Calculated properties

compound & space group & system & functional & remark & ΔE$_{sub}$ [eV] \\
\hline
6R-TaS$_{2}$ & R3m & In-on-Ta substitution (In$_{\mathrm{Ta}}$) (site 1 of 2), 1 in every 8 substituted & r2SCAN+rVV10 & - & 2.7 \\
Pt2Ni2Cu5Al & C2 & Au substituting for Cu (next to 2 Al, 6 Cu, 2 Ni and 2 Pt), 1 in 15 & r²SCAN & - & 0.2 \\
Zr$_{8}$In$_{2}$C$_{3}$N$_{3}$ & P-3m1 & W-on-Zr substitution (W$_{\mathrm{Zr}}$) (next to 6 C), 1 in every 24 substituted & HSE06 & - & 2.2 \\
Y$_{3}$RuO$_{7}$ & C222$_{1}$ & Zr-on-Y substitution (Zr$_{\mathrm{Y}}$) (6-fold site), 1 in every 12 substituted & r2SCAN+D3(BJ)-ATM & not the ground state; doubtful: it includes the strain energy of another functional's geometry & -0.1 \\